At the PBEsol level, ScYRb2SeS3 (space group #6) shows a mean high-frequency relative permittivity of 5.630 and a polarization-averaged long-wavelength refractive index of 2.373. At the LDA level, TlMgO6I (space group #149) (remark: doubtful) shows a mean high-frequency relative permittivity of 5.332 and a polarization-averaged long-wavelength refractive index of 2.309. According to r2SCAN, AlGaHgTe4 (space group #82) has a mean high-frequency relative permittivity of 8.857 and a polarization-averaged long-wavelength refractive index of 2.976. According to r²SCAN+D3(BJ), Ga2AlP3 (space group Cmc21) has a mean high-frequency relative permittivity of 8.579 and a polarization-averaged long-wavelength refractive index of 2.929. According to r2SCAN, TaInTlKSe4 (space group #23) has a mean high-frequency relative permittivity of 6.364 and a polarization-averaged long-wavelength refractive index of 2.523. At the r2SCAN level, PbCuAsO4 (space group #2) (under biaxial strain of +0.75% in the (001) plane) (remark: doubtful: a label or description may not fit the structure that was computed) shows a mean high-frequency relative permittivity of 4.267. According to PBEsol, Zn2Cd2MgSe5 (space group #44) (remark: doubtful) has a mean high-frequency relative permittivity of 6.966, an average κ_L at 300 K of 5.341 W/(m K), an average κ_L at 300 K (isotopically pure) of 5.464 W/(m K) and a polarization-averaged long-wavelength refractive index of 2.639. According to PBEsol, CdSiAsP (space group #24) (cell parameters taken from ZnSiAsP) (remark: doubtful) has a mean high-frequency relative permittivity of 11.83 and a polarization-averaged long-wavelength refractive index of 3.440. According to PBEsol, Cu2YLaS4 (space group #164) has a mean high-frequency relative permittivity of 5.743 and a polarization-averaged long-wavelength refractive index of 2.397. At the PBEsol level, TlSbF6 (space group #12) shows a mean high-frequency relative permittivity of 2.004 and a polarization-averaged long-wavelength refractive index of 1.415. According to GAM, Hf2Cl4I3Br (space group #1) has a mean high-frequency relative permittivity of 3.643 and a polarization-averaged long-wavelength refractive index of 1.909. At the PBEsol level, MgBaAsBr (space group #129) (under biaxial strain of -1% in the (110) plane) (remark: doubtful) shows a mean high-frequency relative permittivity of 7.356 and a polarization-averaged long-wavelength refractive index of 2.712. According to PBEsol, Zn2SSe (space group #115) (under biaxial strain of +2.4% in the (001) plane) has a mean high-frequency relative permittivity of 6.802, a polarization-averaged long-wavelength refractive index of 2.608 and a birefringence (n_e − n_o) of -0.048. At the PBEsol level, MgCa3PSbI2 (space group #6) (cell parameters taken from Ca3MgPAsI2) (remark: doubtful) shows a mean high-frequency relative permittivity of 7.499 and a polarization-averaged long-wavelength refractive index of 2.738. At the PBEsol level, NaHI2 (space group #140) shows a mean high-frequency relative permittivity of 4.233, a polarization-averaged long-wavelength refractive index of 2.058 and a birefringence (n_e − n_o) of -0.348. At the r²SCAN+D4 level, chalcopyrite-type CuPN2 (-2.4% uniaxial deformation along [001]) shows a mean high-frequency relative permittivity of 6.031, a polarization-averaged long-wavelength refractive index of 2.456 and a birefringence (n_e − n_o) of -0.047. According to SOGGA, AlIrS (space group #31) (remark: doubtful) has a mean high-frequency relative permittivity of 18.31 and a polarization-averaged long-wavelength refractive index of 4.279. At the r²SCAN+D3(BJ) level, InSrCsI6 (space group #149) shows a mean high-frequency relative permittivity of 3.269 and a polarization-averaged long-wavelength refractive index of 1.808. At the N12 level, PtSrH4 (space group #71) shows a mean high-frequency relative permittivity of 5.175 and a polarization-averaged long-wavelength refractive index of 2.275. At the r2SCAN level, Lu2Ba2O5 (space group #123) (under biaxial strain of -1.5% in the (001) plane) shows a mean high-frequency relative permittivity of 4.029, a polarization-averaged long-wavelength refractive index of 2.007 and a birefringence (n_e − n_o) of 0.029. At the r²SCAN+D3(BJ)-ATM level, ZnS (space group #87) shows a mean high-frequency relative permittivity of 4.657, a polarization-averaged long-wavelength refractive index of 2.158 and a birefringence (n_e − n_o) of 0.034. As measured, ZnS (phase not stated) has an electronic permittivity of 5.17 and a refractive index of 2.356 (298 K). As measured, ZnS (wurtzite, P63mc) has a size of the birefringence of 0.004 (single crystal, at 1400 nm). According to PBEsol, Sr2SbI (space group #166) (remark: doubtful) has a mean high-frequency relative permittivity of 6.870 and a polarization-averaged long-wavelength refractive index of 2.621. At the PBEsol level, AlGaCu2Se2S2 (space group #1) (remark: doubtful) shows a mean high-frequency relative permittivity of 8.772 and a polarization-averaged long-wavelength refractive index of 2.962. According to PBEsol, CdNaPTe4 (space group #82) (remark: doubtful) has a mean high-frequency relative permittivity of 7.419 and a polarization-averaged long-wavelength refractive index of 2.724.